DFT results

DFT (PBEsol) predicts that Ti₃Ta₅C₄ in P3m1 (-0.5% [0001] uniaxial strain) (remark: doubtful: the average over energy may be far from the value at the Fermi level itself, and can even change the other way) has a N(E) within ~0.4 eV of EF of 0.620 states/eV per atom. DFT (PBEsol) gives PbZnSeTe in R3m a crystallographic density Dx of 7.848 g/cc, a mean NN distance of 2.838 Å, a lattice constant a of 4.130 Å, a c-axis length of 20.59 Å and a mean Zn-site bond distance (CN = 6) of 2.785 Å. DFT (PBE) predicts that Sr₂HfSnO₆ in I4/m (remark: doubtful: it includes the strain energy of another functional's geometry) has an E_f of -2.8 eV/atom. HSE06@PBE gives Re2O4Cl5 in P1 (+0.75% biaxial strain in the (001) plane) a magnetization M of 0.1 μB/atom. r²SCAN+rVV10 gives TiTa₂W₂Cr in C2/m (+2.4% [100] uniaxial strain) a N(E) within ~0.2 eV of EF of 0.397 states/eV per atom. r²SCAN+D3(BJ) predicts that Zn₂SnGeN₄ in Pc has a mean atomic volume of 12 Å³/atom. PW91 predicts that Hf₂AgCd in P4mm (remark: without LO-TO splitting) has a highest-frequency Γ mode without LO–TO splitting of 154 cm^-1. DFT (PBEsol) predicts that Ba2BiTaS6 in Fm-3m has an E_f of -1.2 eV/atom.